First-principles data

At the HSE06 hybrid DFT level, the (10-10) surface of Ag5Cu4 in P31m (12.4-Å-thick slab) (remark: doubtful) shows a vacuum work function of 3.95 eV.
At the DFT (PBEsol) level, the (11-20) surface of SrPtAl2 in R-3m (10.8 Å film) shows a vacuum work function of 3.77 eV.
At the DFT (PBEsol) level, Sc5Bi4Te in I4/m shows a D(E) averaged from about 0.2 eV below to about 0.2 eV above EF of 0.319 states/eV per atom, a Voigt–Reuss–Hill shear modulus of 35.65 GPa, a Young's modulus E in the Hill approximation of 90.61 GPa, an elastic stiffness constant C11 of 139.7 GPa, an elastic stiffness constant C12 of 37.82 GPa and an elastic stiffness constant C13 of 20.55 GPa.
According to r2SCAN meta-GGA, Zn2SnGeAs4 in I-4 has a calculated Eg^dir of 0.476 eV.
According to r2SCAN meta-GGA, the (100) surface of Sc3AuO6 in P-1 (12.7-Å-thick slab) has a surface energy γ of 1.49 J/m^2.
According to optPBE-vdW, a substitutional Zn impurity at the Cu site in Ca3Pt3Cu in Cmcm (on 1 of 6 sublattice sites) (remark: doubtful: it includes the strain energy of another functional's geometry) has a ΔE_sub of -0.58 eV.
At the DFT (PBEsol) level, a substitutional Zn impurity at the Ge site (next to 1 Ge, 2 Ir and 1 Rh) in Ca2IrRhGe4 in Amm2 (on 1 of 16 sublattice sites) shows a D(E) averaged from about 0.4 eV below to about 0.4 eV above EF of 0.408 states/eV per atom.
At the DFT (PBEsol) level, a neutral Pt-on-P antisite in Sc6PtP2Se3 in P-1 (36-atom cell, from the pure elements) shows a defect formation energy of 1.47 eV.
According to MS2, KYTe4 in P4/nbm (remark: doubtful: it includes the strain energy of another functional's geometry) has a ΔEf of -1.05 eV per atom.
At the DFT (PBEsol) level, a substitutional F impurity at the O site (site 3 of 3) in Ca3SiO5 in P6_3mc (on 1 of 20 sublattice sites) shows a ΔE_sub of 2.07 eV.
At the r2SCAN meta-GGA level, the (010) surface of In2AlF6 in C2/m (3.6-Å-thick slab) shows a surface energy γ of 0.32 J/m^2.
At the HISS+SOC level, the (010) surface of K2PdS2 in Cmc21 (5.7 Å film) shows an ionization energy of 3.69 eV.
According to WC, Ca2RuIrSn4 in Pm has a D(E) averaged from about 0.4 eV below to about 0.4 eV above EF of 0.483 states/eV per atom.
At the optPBE-vdW level, the (101) surface of TiNi2Si3 in I4/mmm (7.3-Å-thick slab) (remark: doubtful: it includes the strain energy of another functional's geometry) shows a surface energy γ of 1.86 J/m^2.
According to r²SCAN+rVV10, a substitutional Pb impurity at the Al site (site 4 of 4) in Al2BP2As in P3m1 (on 1 of 16 sublattice sites) has a ΔE_sub of 3.10 eV.
According to r2SCAN meta-GGA, Ca4Ru4BC3 in I4mm has a ΔEf of -0.10 eV per atom.
At the DFT (PBEsol) level, the (110) surface of Hf5Se4 in I4/m (7.3-Å-thick slab) shows a surface energy γ of 0.68 J/m^2.
At the DFT (PBEsol) level, Nb2Al3Pt3 in Pmmn shows a D(E) averaged from about 0.4 eV below to about 0.4 eV above EF of 0.655 states/eV per atom, a Voigt–Reuss–Hill shear modulus of 83.04 GPa, a Young's modulus E in the Hill approximation of 217.1 GPa, a Poisson's ratio νH in the Hill approximation of 0.307, a polycrystalline P-wave velocity of 5.109 km/s and a polycrystalline shear wave velocity of 2.696 km/s.
At the r²SCAN-L level, the (001) surface of V5Al2 in C2/m (19.9-Å-thick slab) shows a D(E) averaged from about 0.2 eV below to about 0.2 eV above EF of 1.179 states/eV per atom.
At the Stillinger-Weber (force field) level, Cd4HgS4Se in Cm shows a frequency of the lowest Γ-point optical mode (negative values denote imaginary frequencies) of 63.82 1/cm.
At the HSE06 hybrid DFT level, Pd5Ag3 in Fmmm (remark: doubtful: it includes the strain energy of another functional's geometry) shows a ΔEf of -0.09 eV per atom.
According to HSE06 hybrid DFT, Nb2CoRh in C2/m has a calculated energy gap of 0.00 eV.
According to SevenNet-0+D3(BJ) (machine-learned potential), Sr2CaIn4O9 in R32 has an elastic stiffness constant C44 of 29.40 GPa, a highest phonon frequency at q = 0 for the cell used in the calculation of 604.0 1/cm, a Poisson's ratio νH in the Hill approximation of 0.345, a polycrystalline P-wave velocity of 5.571 km/s, a polycrystalline shear wave velocity of 2.711 km/s and a θD from the mean sound velocity of 370.6 K.
At the HISS level, neutral Y on the In site (site 3 of 3) in Y3Sc2In3N8 in Cm (32 atoms per supercell) shows a calculated largest gap near EF of 2.568 eV and a calculated HOMO-LUMO energy gap ΔEHL of 2.568 eV.
According to WC, CaLaS2 in P4/mmm (remark: doubtful: it includes the strain energy of another functional's geometry) has a ΔEf of -2.19 eV per atom.
At the r2SCAN meta-GGA level, La2Ir2ZnPd in C2/m shows a calculated density of 11.98 g/cc, an average nearest-neighbor distance ⟨dNN⟩ of 2.735 Å, an average distance between Pd and its 6 nearest neighbours of 2.763 Å and an average distance between Zn and its 6 nearest neighbours of 2.627 Å.
At the DFT (PBEsol) level, LiAlSe2 in I-42d shows a unit cell dimension a of 5.855 Å, a c lattice constant of 10.70 Å, a calculated density of 3.473 g/cc, an average nearest-neighbor distance ⟨dNN⟩ of 2.432 Å and an average distance between Li and its 4 nearest neighbours of 2.536 Å.
According to HSE06 hybrid DFT, Pd8Zn2As in Immm has a D(E) averaged from about 0.4 eV below to about 0.4 eV above EF of 0.265 states/eV per atom.
According to HSE06 hybrid DFT, MgAl2SnO6 in R3 has a directional harmonic mean hole mass ⟨1/mh*⟩⁻¹ of 1.696 m_0.
According to optPBE-vdW, the (11-20) surface of La3As2S in P-3m1 (12.8 Å film) (remark: doubtful: it includes the strain energy of another functional's geometry) has a surface energy γ of 1.22 J/m^2.
According to BLYP, the (001) surface of LuNiAl2 in Cmcm (16.9-Å-thick slab) (remark: doubtful: it includes the strain energy of another functional's geometry) has a surface energy γ of 1.38 J/m^2.
At the r²SCAN+D3(BJ) level, a substitutional Zn impurity at the Tl site in NaTl2AlF6 in Fm-3m (on 1 of 8 sublattice sites) shows a ΔE_sub of 2.39 eV.